Calculated properties

At the HSE06 level, tetragonal cadmium selenide (space group P4_2/mnm) shows a computed band gap of 1.69 eV. In the lab, CdSe (hexagonal, point group 6mm) shows a band gap of 1.67 eV (single crystal, 298 K, direct).
At the r2SCAN level, cubic CaGeSr (space group F-43m) shows a density of 3.252 g/cm^3, a mean nearest-neighbor separation of 3.215 angstrom, a unit cell dimension a of 7.424 angstrom and a mean distance between the germanium site and the 8 closest atoms of 3.215 angstrom.
At the PBEsol+DMFT level, Cu3NbSe3Te (space group R3m) shows a largest long-lived d-shell local moment in the paramagnetic state of 0.072 μB and a maximum short-time (τ = 0) d-shell moment of 1.708 μB.
According to PBEsol+D3, trigonal Al2As2GaP (space group P3m1) (+2.4% biaxial strain in the (0001) plane, other dimensions held) has a computed direct band gap of 1.099 eV.
At the PBEsol level, monoclinic CN3Ta2Ti2 (space group Pm) shows a net magnetization of 0.06 μ_B/atom.
According to PET-MAD-S 1.6 (machine-learned potential), L12 Co3Ta (space group Pm-3m) (+1.5% biaxial strain in the (001) plane) (remark: without LO-TO splitting) has a highest phonon wavenumber at q = 0 (without LO–TO splitting) of 253 1/cm.
According to r2SCAN, BeAg2GeTe4 (space group I-42m) has a min. optical phonon freq. at Γ (imag. as negative) of 37.79 1/cm.
At the r2SCAN level, tetragonal LaNbS4 (space group I4_1/a) shows a static k value of 21.1.
According to r2SCAN-L, orthorhombic Au2PRbS4 (space group I222) (on the lattice of RbAu2PSe4) has a computed direct band gap of 2.247 eV.
According to optB88-vdW, rhombohedral Cd3S3Se2Sn2 (space group R3m) (at 2 GPa) has a mean atomic volume of 23.5 Å^3/atom.
At the PBEsol level, Sc2InAlN4 (space group C2/m) (-1.6% uniaxial strain along [100]) shows a min. optical phonon freq. at Γ (imag. as negative) of 157.4 1/cm.
At the HSE03 level, Hf6ZrTiPd4 (space group I4mm) shows a mean atomic volume of 19.1 Å^3/atom.